First-principles data

[GGA-PBEsol] Ag7Ge (space group Fm-3m, No. 225), (001) biaxial strain, ε = +1%: average DOS within approximately ±0.2 eV of the Fermi level = 0.277 states/eV per atom, ΔE vs. the undeformed cell = 0.613 meV per atom, average in-plane normal stress (+ tensile, − compressive) = 0.738 GPa
[r2SCAN+SOC] TiZr2C2 (space group Immm, No. 71), biaxially strained by +3% in the (001) plane, cell otherwise fixed: average DOS within approximately ±0.2 eV of the Fermi level = 0.515 states/eV per atom
[vdW-DF-cx] Co7Au2 (space group P-31m, No. 162): average DOS within approximately ±0.2 eV of the Fermi level = 0.986 states/eV per atom, spin polarization near E_F = -67.34 %, largest on-site spin moment = 1.639 Bohr magnetons
[r²SCAN] Pd3AgCu2Au2 (space group R3m, No. 160), in the Ni3AgCu2Au2 lattice: average DOS within approximately ±0.2 eV of the Fermi level = 0.316 states/eV per atom
[LDA] VW2 (space group I4/mmm, No. 139): average DOS within approximately ±0.2 eV of the Fermi level = 0.419 states/eV per atom, mean Fermi speed = 7.515 10⁵ m/s
[r²SCAN] Co3Cu2Pd2Ni (space group P-4m2, No. 115), in the Co3Pt2Pd2Ni lattice: average DOS within approximately ±0.2 eV of the Fermi level = 0.939 states/eV per atom, spin polarization near E_F = -68.87 %, largest on-site spin moment = 2.137 Bohr magnetons
[WC] FeCo3Al2 (space group P4/mmm, No. 123), uniaxially strained by +1% along [001]: average DOS within approximately ±0.2 eV of the Fermi level = 0.374 states/eV per atom, spin polarization near E_F = 26.69 %, largest on-site spin moment = 2.775 Bohr magnetons, MAE (positive for easy axis) = 0.039 meV per atom, MCA energy density (+ easy axis, − easy plane) = 0.543 MJ/m³, orbital magnetic moment of the most magnetic element = 0.066 Bohr magnetons
[r²SCAN] CrB-type YSi, +0.75% shear, axes [001] and [010]: average DOS within approximately ±0.2 eV of the Fermi level = 0.480 states/eV per atom, mean Fermi speed = 4.712 10⁵ m/s, ΔE vs. the undeformed cell = 0.210 meV per atom, shear stress τ = 0.402 GPa